Computed values

With HSE12s, we obtain for NbHfCo₄Si₄ (space group Cmmm) (+2.4% uniaxial deformation along [100]) a density of electronic states g(E) within roughly 0.2 eV on either side of the Fermi level of 0.310 states/eV per atom, an E_strained − E_unstrained of 8.386 meV atom⁻¹ and a uniaxial stress (tension positive) of 8.578 GPa. Calculations on Au₂Mo (space group C2/c) with MACE-MPA-0 (machine-learned potential) yield a ΔEf of 0.32 eV per atom.